formula  method  remark  result
non-crystalline Si₀.₆₇La₀.₂₃B₀.₀₅Mg₀.₀₅O₁.₈₁  r2SCAN+rVV10  a learned potential made the glass  gravimetric density 3.332 g/cm3; Young's modulus of elasticity 64.609 GPa; average coordination number of the cations 4.637; average distance between bonded atoms 1.935 Å; E_form -3.140 eV/atom
non-crystalline Al₀.₅₄Y₀.₂₄Si₀.₂₂O₁.₆₁  r2SCAN+rVV10  a learned potential made the glass  gravimetric density 3.464 g/cm3; Young's modulus of elasticity 114.456 GPa; average coordination number of the cations 4.900; average distance between bonded atoms 1.935 Å; E_form -3.314 eV/atom
non-crystalline Ge₂₄S₁₁Se₆₅  r2SCAN+rVV10  a learned potential made the glass  gravimetric density 3.987 g/cm3; Young's modulus of elasticity 14.813 GPa; mean coordination number (MCN) 2.480; average distance between bonded atoms 2.350 Å; E_form -0.143 eV/atom
non-crystalline As₁₆Ge₁₅Te₆₉  r2SCAN+rVV10  a learned potential made the glass  gravimetric density 5.388 g/cm3; Young's modulus of elasticity 19.515 GPa; mean coordination number (MCN) 2.530; average distance between bonded atoms 2.677 Å; E_form 0.087 eV/atom
non-crystalline Si₀.₆₅La₀.₂₅Al₀.₁O₁.₈₂₅  r2SCAN+rVV10  a learned potential made the glass  gravimetric density 3.613 g/cm3; Young's modulus of elasticity 79.272 GPa; average coordination number of the cations 4.840; average distance between bonded atoms 1.979 Å; E_form -3.216 eV/atom
amorphous Si62Al31Ge7 oxide  r2SCAN+rVV10  a learned potential made the glass  gravimetric density 2.547 g/cm3; Young's modulus of elasticity 75.408 GPa; average coordination number of the cations 4.048; average distance between bonded atoms 1.674 Å; E_form -2.898 eV/atom
non-crystalline Zn₀.₄₃In₀.₃Ga₀.₂₇O₁.₂₈₅  r2SCAN+rVV10  a learned potential made the glass  specific mass 6.00 g/cm3
non-crystalline As₃₆Ge₁₁Se₅₃  r2SCAN+rVV10  a learned potential made the glass  gravimetric density 4.376 g/cm3; Young's modulus of elasticity 16.566 GPa; mean coordination number (MCN) 2.590; average distance between bonded atoms 2.425 Å; E_form -0.078 eV/atom
non-crystalline Ge₁₇In₁₂Te₇₁  r2SCAN+rVV10  a learned potential made the glass  specific mass 5.60 g/cm3
non-crystalline Si₀.₅₈La₀.₄₂O₁.₇₉  a learned potential  -  specific mass 4.140 g/cm3; atom density 67.388 atoms/nm³; average coordination number of the cations 5.326
non-crystalline Hf₀.₆₄Ta₀.₃₆O₂.₁₈  r2SCAN+rVV10  a learned potential made the glass  gravimetric density 9.081 g/cm3; Young's modulus of elasticity 134.952 GPa; average coordination number of the cations 6.311; average distance between bonded atoms 2.068 Å; E_form -3.463 eV/atom
amorphous Zn41Sn25W20Ga14 oxide  r2SCAN+rVV10  a learned potential made the glass  gravimetric density 6.097 g/cm3; Young's modulus of elasticity 84.633 GPa; average coordination number of the cations 4.927; average distance between bonded atoms 1.967 Å; E_form -1.865 eV/atom